Calculated properties

Compound  Symmetry  Case  Method  Remark  Result
GeTe2  P-3m1  -  r2SCAN+rVV10  -  volume 27.2 Å³ per atom
Al3Zr5N  P63/mcm  P_N center, 1 in 4  DFT (LDA)  doubtful: it includes the strain energy of another functional's geometry  substitution energy 2.26 eV